Simulation summary

crystal; space group; case; functional; ionization energy [eV]
O4 Sc4 Se4 Ti1(100); C2/m, No. 12; slab thickness = 13.1 Å; HSE06; 4.1
SrCuMnSe3; P21/m; (010) surface, 3.9 Å film; HSE06; 5.2